Calculated properties

Li$_2$Zr$_3$N$_4$ (P6$_3$/mmc) by r2SCAN => volume 11.0 Å³/atom
MgNb$_4$N$_4$ (R-3m) by r2SCAN => volume 11.5 Å³/atom